Within r2SCAN meta-GGA, CsCuAlF₆ in Pnma is found to have a mean atomic volume of 14.1 A^3/atom. Within r2SCAN meta-GGA, Sr₂(SeO₄)F₂ in C2/c (T = 600 K) is found to have a lattice thermal conductivity along the a axis of 1.1 W/mK, a κL along b of 1.2 W/mK and a κ_lat (c axis) of 1.3 W/mK. Sr₂Bi₂Te₅ in P3̄m1 was studied in r²SCAN+rVV10 (remark: without LO-TO splitting), where its highest Γ-point phonon frequency equals 163 1/cm. Conduction-band electrons in PbZr₃O₈ in I4̄2m was studied in HSE06 + spin-orbit coupling, where its peak τ-scaled power factor σS²/τ at 300 K equals 3.6 ×10¹⁰ W/(m K² s), its peak τ-scaled power factor σS²/τ at 600 K equals 9.7 ×10¹⁰ W/(m K² s) and its peak τ-scaled power factor σS²/τ at 900 K equals 18 ×10¹⁰ W/(m K² s).